DFT results

revPBE gives AlGd3C (Pm-3m) ((001) plane strained biaxially by +1%, remaining dimensions unchanged) a calculated energy gap of 0.00 eV.

HSE06@PBE predicts that B4P3N (P-43m) has a calculated energy gap of 1.40 eV.

DFT (r2SCAN) predicts that α-PbO2-type germanium dioxide has a calculated energy gap of 2.49 eV. Experimentally, GeO2 (rutile, P42/mnm) has a band gap of 4.68 eV.

AM05 gives LaFeS3 (Pm-3m) a calculated energy gap of 0.00 eV.